Crystal; Space group; Method; Result
TaNbNi4Ir2; Amm2, No. 38; DFT (r2SCAN); "absorption cross section per unit volume of a small sphere in water from 400 to 700 nm 7.6 μm²/μm³; absorption cross section per unit volume of a small sphere in water from 700 to 1350 nm 2.7 μm²/μm³"
Zr4Sn2CN; P-3m1, No. 164; DFT (r2SCAN); "imaginary dielectric function ε_2 (interband only) at 3 eV 13; imaginary dielectric function ε_2 (interband only) at 5 eV 9.9"
Ru3Si; P4/mmm, No. 123; DFT (r2SCAN); "average QTAIM atomic volume of Ru 14.4 Å3; average QTAIM atomic volume of Si 8.7 Å3"
Sr3CoIrO6; C2/c, No. 15; r2SCAN+U; "electric field gradient (EFG) V_zz at cobalt nuclei -4.59 ×10²¹ V/m²; EFG asymmetry (Co) 0.27; abs(C_Q) for Co 46.6 MHz; highest pure quadrupole resonance frequency of cobalt 9.91 MHz"
C12H6O2S2; P2_1/c, No. 14; r2SCAN+rVV10; stiffness matrix element C46 -1.6 GPa
MgAuF5; P-1; DFT (r2SCAN); "electron mass 21° off the [10−1] direction 3.3 m_e; electron mass 11° off the [1−11] direction 6.0 m_e"
Y2Sn3Sb; I4_1/amd, No. 141; DFT (r2SCAN); "unscreened free-electron (Drude) plasma energy 3.54 eV; lowest principal unscreened plasma frequency 2.60 eV; energy of the lowest-lying plasmon 14.29 eV; plasmonic figure of merit −ε′/ε″ at 633 nm 0.15; solar absorptance of an opaque sample 40 %; visible light transmission (VLT) through a 10 nm film 27 %"
V6Ga2N; I4/mmm; DFT (r2SCAN); "NN V–N separation 1.94 Å; NN V–Ga separation 2.67 Å"
CaBi2S4; Pnma, No. 62; r2SCAN+rVV10; "pressure derivative of the band gap 15.4 meV/GPa; calculated derivative of the band gap with respect to ln V -0.82 eV; calculated change in the smallest direct energy gap per unit volumetric strain -1.16 eV; bulk modulus B 53.4 GPa"
C2H8N4O4S2; P-1, No. 2; r2SCAN+rVV10; "NN H–O separation 1.00 Å; NN H–N separation 1.01 Å; NN C–N separation 1.32 Å; NN O–S separation 1.46 Å; NN C–S separation 1.67 Å"
Rb6Au2ICl3; C2/m, No. 12; r2SCAN+rVV10; "electric field gradient (EFG) V_zz at iodine nuclei -2.69 ×10²¹ V/m²; EFG asymmetry (I) 0.65; abs(C_Q) for I 44.8 MHz; highest pure quadrupole resonance frequency of iodine 12.6 MHz"
Sc4RhIr; C2/c, No. 15; DFT (r2SCAN); "average QTAIM atomic volume of Sc 13.6 Å3; average QTAIM atomic volume of Rh 29.0 Å3; average QTAIM atomic volume of Ir 39.6 Å3"
Sc3In2; R-3m, No. 166; DFT (r2SCAN); volume per atom 23 Å³ per atom
SrTaTeO6; P-31c; DFT (r2SCAN); "visible light transmission (VLT) through a 10 nm film 78 %; spectral width of the hyperbolic regime 0.41 eV; average imaginary part of the interband relative permittivity (800–2500 nm) 0.00"
Rb2MnBr6; Fm-3m, No. 225; r2SCAN+U+rVV10; max. atomic-sphere spin moment m_s 3.56 μ_B
Zr3Pt4Zn2; C2/m, No. 12; DFT (r2SCAN); "zirconium 4d occupation number per atom 3.0; zirconium 4d band centre (filled states only, Fermi level at zero) -2.98 eV; platinum 5d occupation number per atom 9.0; platinum 5d band centre (filled states only, Fermi level at zero) -3.82 eV; zinc 3d occupation number per atom 10; zinc 3d band centre (filled states only, Fermi level at zero) -7.54 eV"
Cs2CrI2Cl2; Cmce; hybrid DFT (HSE06); "calculated direct band gap 3.32 eV; calculated band-gap energy (incl. SOC) 3.31 eV"
La2Pt2SbP; P3m1; DFT (r2SCAN); "real part of the dielectric function at 633 nm 6.6; imaginary part of the relative permittivity at 633 nm 13"
Au2GaBi; R-3m; DFT (r2SCAN); (ρλ)_max (worst transport axis) 10.0 ×10⁻¹⁶ Ω m²
CdNpBr6; C2/m, No. 12; r2SCAN+rVV10 shifted to the HSE06 gap; "long-wavelength limit of the optical refractive index n_∞ 1.99; high-frequency dielectric constant ε_∞ 3.96; refractive index at 589 nm 2.07; birefringence Δn at long wavelengths 0.065; birefringence at a wavelength of 589 nm 0.084; Abbe no. 16"
VNiPt2; I4/mmm, No. 139; DFT (r2SCAN); "abs(C_Q) for Ni 14.3 MHz; highest pure quadrupole resonance frequency of nickel 7.15 MHz"
Tl2CeCl6; P21/c; r2SCAN+rVV10; calculated band gap 1.4 eV
La2Ga3Al3; P-6m2; DFT (r2SCAN); K_0 68 GPa
Tl2InNpI6; R3, No. 146; r2SCAN+rVV10; "NN Np–I separation 3.11 Å; NN In–I separation 3.37 Å; NN Tl–I separation 3.45 Å"